Calculated properties

compound  space group  case  theory  remark  result
NiPtCo₂Mo₂  P4/mmm  -  HLE17  -  electronic density of states near the Fermi level (within about 0.2 eV) 0.969 states/eV per atom
alpha-GeTe  R3m  +1% uniaxial strain along [1-100]  r2SCAN  -  frequency of the lowest Γ-point optical mode (negative values denote imaginary frequencies) 97.62 1/cm
CuAu-ordered GaAlN₂  P4̄m2  superlattice with a 1 + 1 repeat  DD-r2SCANH  -  calculated energy gap 4.80 eV
L10 FeNi  -  ε_biax = +0.5% in the (110) plane  HSE06  doubtful: it relaxed to a cell whose proportions differ from the given one's by over 8%; without LO-TO splitting  maximum zone-center phonon frequency (no LO-TO splitting) 254 1/cm
InCoO₄  P2₁/c  in the unit cell of IrInO₄  r2SCAN  without LO-TO splitting  maximum zone-center phonon frequency (no LO-TO splitting) 603 1/cm
1T-PtS₂  -  ε_biax = +3% in the (101̄0) plane  optB88-vdW  -  strain energy Es 11.37 meV per atom; mean in-plane stress σ∥ (positive = tensile) 3.058 GPa
Pd₃Mg₂As  R3̄m  -  MS-PBEl  -  calculated energy gap 0.00 eV
BiTeF  P3m1  under uniaxial strain of +1.6% in the [112̄0] direction, other dimensions fixed  r2SCAN+D3(BJ)  without LO-TO splitting  maximum zone-center phonon frequency (no LO-TO splitting) 175 1/cm
Bi₄Se₃O₄  Amm2  -  PBEsol  doubtful  εs 94.9
AlGaCuZn  Cmme  -  PET-OMat-S (machine-learned potential)  doubtful: it relaxed to a cell whose proportions differ from the given one's by over 8%  heat of formation -0.02 eV per atom
Al₂AsSb  P4̄m2  -  PET-MAD-S 1.6 (machine-learned potential)  -  frequency of the lowest Γ-point optical mode (negative values denote imaginary frequencies) 83.17 1/cm
Sn₂GeSi  P3m1  ε_biax = -0.75% in the (112̄0) plane  PET-OMAD-S (machine-learned potential)  -  strain energy Es 0.861 meV per atom; mean in-plane stress σ∥ (positive = tensile) -0.672 GPa
Ta2Si  I4/mcm  +3% biaxial strain in the (001) plane, other dimensions held  r2SCAN  -  avg. NN distance rNN 2.634 Å; min. Ta–1NN distance 2.689 Å; longest Ta bond length in the first coordination shell 3.359 Å
AuZn₅Pt₂  I4/mmm  -  PET-OMAD-S (machine-learned potential)  -  Hill-averaged shear modulus GH 41.57 GPa; Young's modulus (Voigt–Reuss–Hill average) 113.0 GPa; frequency of the highest optical mode at Γ in the computed cell 196.6 1/cm; ΔE_mix vs. P4/mmm PtAu₃ and P4/mmm PtZn₃ -145.3 meV per atom; Poisson's ratio νH in the Hill approximation 0.359; speed of sound (longitudinal, polycrystalline) 3.784 km/s
NiPdIn4  P4/mmm  -  r2SCAN  -  calculated energy gap 0.00 eV
SnCuNi₂  I4/mmm  -  HSE06  doubtful: it relaxed to a cell whose proportions differ from the given one's by over 8%; without LO-TO splitting  maximum zone-center phonon frequency (no LO-TO splitting) 236 1/cm